At the r2SCAN+rVV10 level, the (010) surface of TiV5C3 (C2/m) shows a work function Φ of 3.52 eV.
At the DFT (r2SCAN) level, the (110) surface of LiCuAl2 (Fm-3m) shows a work function Φ of 3.30 eV.
According to r2SCAN+rVV10, the Sr2Ca3As3(10-12) surface (P63/mcm, #193) has a work function Φ of 2.85 eV.
At the DFT-PBEsol level, the Ca2Rh6B(111) surface (Fm-3m, #225) shows a work function Φ of 3.97 eV.
According to DFT (r2SCAN), the Na5Ta12N20(001) surface (C2/m, #12) has a work function Φ of 2.67 eV.
At the DFT (r2SCAN) level, the (131) surface of LaRu2SbN (Cmcm) shows a work function Φ of 3.84 eV.
According to DFT (r2SCAN), the Sc2Ta3Hg2C4(0001) surface (R-3m, #166) has a work function Φ of 4.22 eV.
According to DFT (r2SCAN), the LuSc2WRu4(01-18) surface (R-3m, #166) has a work function Φ of 4.15 eV.
At the DFT (r2SCAN) level, the alpha-NdIr2Si2(103) surface shows a work function Φ of 4.08 eV.
At the DFT (r2SCAN) level, the CsTh2Te2S(0001) surface (P-3m1, #164) shows a work function Φ of 1.68 eV.
At the DFT (r2SCAN) level, the Y8ZrN11(001) surface (P4/mmm, #123) shows a work function Φ of 2.90 eV.
According to r2SCAN+rVV10, the Zr2As(111) surface (P4/nmm, #129) has a work function Φ of 3.78 eV.
According to r2SCAN+rVV10, the (105) surface of BiSc5Te4 (Immm) has a work function Φ of 3.25 eV.
According to DFT (r2SCAN), the (10-11) surface of LaNi2Ru3 (P6/mmm) has a work function Φ of 4.03 eV.
At the DFT (r2SCAN) level, the Ti6O11(20-3) surface (C2/m, #12) shows a work function Φ of 4.15 eV.
At the DFT (r2SCAN) level, the (116) surface of MoGaAl (I41/amd) shows a work function Φ of 4.48 eV.
At the DFT (r2SCAN) level, the (100) surface of A15 Mo3Sn (Pm-3n) shows a work function Φ of 4.26 eV.
According to DFT (r2SCAN), the LuTa2B6(11-23) surface (R-3m, #166) has a work function Φ of 4.15 eV.
According to r2SCAN+D4, the (0001) surface of CuTe (R-3m) has a work function Φ of 5.67 eV.
According to DFT (r2SCAN), the HfTaB3(151) surface (Cmcm, #63) has a work function Φ of 3.98 eV.
According to DFT (r2SCAN), the Lu6MgPt7(4-3-11) surface (R-3, #148) has a work function Φ of 3.42 eV.
At the DFT (r2SCAN) level, the Pt8Pb(11-20) surface (P-31m, #162) shows a work function Φ of 4.52 eV.
At the DFT (r2SCAN) level, the Fe6Al7(11-20) surface (R-3m, #166) shows a work function Φ of 4.44 eV.
At the r2SCAN+D4 level, the NdTe3(100) surface (P21/m, #11) shows a work function Φ of 4.39 eV.
At the DFT (r2SCAN) level, the Zr2Nb2Mn3Fe3Si2(11-20) surface (P-6m2, #187) shows a work function Φ of 4.14 eV.
According to DFT (r2SCAN), the Pd5Cu2Ge(100) surface (Pbam, #55) has a work function Φ of 4.60 eV.
According to DFT (r2SCAN), the Ta3PbC2S2(0001) surface (P63/mmc, #194) has a work function Φ of 3.49 eV.
According to DFT (r2SCAN), the Ba5Pt2Ga2O5(112) surface (P4/mmm, #123) has a work function Φ of 1.95 eV.
At the r2SCAN+rVV10 level, the (211) surface of Ag5Bi4Se4S5 (I4/mmm) shows a work function Φ of 4.70 eV.
According to DFT (r2SCAN), the V2Mo2C3(31-1) surface (C2/m, #12) has a work function Φ of 4.21 eV.
According to DFT (r2SCAN), the Ni2IrPt(10-14) surface (R-3m, #166) has a work function Φ of 5.22 eV.
At the DFT (r2SCAN) level, the LaNiSb(10-12) surface (P63/mmc, #194) (no spin) shows a work function Φ of 3.09 eV.